Sn3Pt4GeSe4 in P1
functional: r2SCAN0
remark: doubtful: it includes the strain energy of another functional's geometry
mixing energy relative to PtSnSe and PtGeSe in the Pca21 structure: 16.98 meV atom⁻¹